Simulation summary

| formula | system | method | remark | result |
|---|---|---|---|---|
| orthorhombic GeSe | substitutional Sb on the Ge site | r2SCAN+rVV10 with HSE06 band edges | this method missed its lab check | (-/+) level relative to the valence band maximum 1.10 eV; (-/+) level's depth below the conduction band minimum 0.25 eV |
| amorphous HfO2 layer between (001)-oriented Ti3AlC electrodes | O atom (bonded to 3 Hf at 1.97 to 2.08 Å; 4.1 Å into the amorphous HfO2 from the electrode's outer plane) in a stack | PBEsol ΔSCF on r2SCAN geometries | atoms' shifts narrowly missed their lab check; one small model of the interface; the stack's own moments are left out; the oxide's binding energies are probably too high | XPS binding energy of O 1s with respect to the Fermi level, calibrated to a single experimental line 531.25 eV |
| amorphous Ga-Zn mixed oxide with a molar Ga-to-Zn ratio of 1:5 | O atom (bonded to 4 Zn; 3.51 Å from the defect) at an O vacancy holding one H (charge +1; as H on metal; the missing O was bonded to 4 Zn; nearest metals Zn at 1.7 Å, Zn at 2.1 Å, Zn at 2.8 Å, Zn at 3.2 Å and Zn at 3.6 Å) | HSE06 on r2SCAN geometries | such values missed their lab check; a learned potential made the glass; includes a lasting rearrangement of the glass | electric quadrupole coupling constant C_Q of the O-17 nucleus -2.90 MHz |
| reaction 6 Al(C2H5)3(g) + 1/2 [ScCl3]2(g) → Al3Sc(s) + 3 Al(C2H5)2Cl(g) + 12 C2H4(g) + 6 H2(g) | - | ωB97M-V with measured sublimation enthalpies and rev-vdW-DF2's formation energy of the solid | this method missed its lab check | ΔH(298 K) of reaction 9.62 eV |